First-principles data

harmonic transition-state theory on rev-vdW-DF2 gives the formation of 2 O* from O$_{2}$* on Rh(211) carrying 1.7 EtCp groups/nm² (1.78 nm² surface supercell) (remark: this method missed its lab check on clean surfaces' barriers; any barrier to entering the layer is left out) a decadic logarithm of the reactive sticking coefficient at 300 °C in the absence of blocking by the layer of 0.0.

harmonic transition-state theory on RPBE//rev-vdW-DF2 gives the reaction Ru(C6H6)(tmm)* → Ru(cyclo[CCHCHCHCHCH])(tmm)* + H* on Ru(0001) precovered with 3.1 tmm per nm² (1.59 nm² cell, tmm: trimethylenemethane) (remark: the barrier may be too high, as the path starts above the reactants' lowest state; may be too fast, as any rise to the separated fragments isn't counted) a decadic logarithm of the reactive sticking coefficient at 300 °C in the absence of blocking by the layer of -38.0.